{"compound": "Ca2Au3InAl4", "space_group": "P-4m2, No. 115", "method": "DFT (r2SCAN)", "principal EFG component Vzz at the Ca site [×10²¹ V/m²]": 1.51, "EFG asymmetry (Ca)": 0.14, "Ca NQCC (absolute value) [MHz]": 1.49, "highest-frequency Ca NQR line [MHz]": 0.319, "principal EFG component Vzz at the In site [×10²¹ V/m²]": -10.0, "EFG asymmetry (In)": 0.00}
{"compound": "La4Bi3Sb", "space_group": "P2/c, No. 13", "method": "r2SCAN+rVV10", "La 5d orbital occupancy per atom": 1.9, "La 4f orbital occupancy per atom": 0.2, "DOS-weighted average of E − EF over occupied La 4f states [eV]": -1.15, "Bi 6s orbital occupancy per atom": 1.6, "DOS-weighted average of E − EF over occupied Bi 6s states [eV]": -10.18, "Bi 6p orbital occupancy per atom": 3.7}
{"compound": "indium(III) selenide (In2Se3)", "space_group": "R-3, No. 148", "method": "r2SCAN+rVV10", "elastic constant C11 [GPa]": 91.5, "elastic constant C12 [GPa]": 38.9, "elastic constant C13 [GPa]": 26.9, "elastic constant C33 [GPa]": 75.7, "elastic constant C44 [GPa]": 14.2, "elastic constant C14 [GPa]": -1.5}
{"compound": "InGaBi", "space_group": "I4mm, No. 107", "method": "r2SCAN+rVV10", "ε′(633 nm)": -32, "ε2 at 633 nm": 35}
{"compound": "Ag2Au5Al", "space_group": "Pbam", "method": "DFT (r2SCAN)", "Ag 4d orbital occupancy per atom": 9.8, "DOS-weighted average of E − EF over occupied Ag 4d states [eV]": -4.69, "Au 5d orbital occupancy per atom": 9.7, "DOS-weighted average of E − EF over occupied Au 5d states [eV]": -4.67, "Al 3p orbital occupancy per atom": 2.5, "DOS-weighted average of E − EF over occupied Al 3p states [eV]": -4.49}
{"compound": "C18H10Cl8CuF4N2S2", "space_group": "P-1, No. 2", "method": "r2SCAN+rVV10", "mean atoms-in-molecules (AIM) basin volume for F [Å³]": 15.4}
{"compound": "Ni3Pt4Sb", "space_group": "I4/mmm, No. 139", "method": "DFT (r2SCAN)", "shortest Ni–Pt distance [Å]": 2.60, "shortest Pt–Sb distance [Å]": 2.77}
{"compound": "Sr3Mg2Sb4", "space_group": "C2/m, No. 12", "method": "r2SCAN+rVV10", "L* value": 66, "color coordinate a*": -1, "b*": -5, "CIE 1976 a,b chroma": 5}
{"compound": "Y3Ir2", "space_group": "R-3c, No. 167", "method": "DFT (r2SCAN)", "computed band gap [eV]": 0.00, "measured": "Y3Ir2 (I4/mcm): band gap 0 eV (a metal, no gap)"}
{"compound": "Mg4Ir7Si6", "space_group": "Im-3m, No. 229", "method": "DFT (r2SCAN)", "reflectance dip wavelength [nm]": 490, "reflectance at the dip [%]": 36}
{"compound": "FePd2Pt6", "space_group": "P42/mnm", "method": "DFT (r2SCAN)", "Fermi-level DOS including spin-orbit effects [per eV per atom]": 0.94}
{"compound": "Sc2Mg3Al3", "space_group": "P-6m2, No. 187", "method": "DFT (r2SCAN)", "resistivity–mean free path product along the worst axis [×10⁻¹⁶ Ω m²]": 19.0}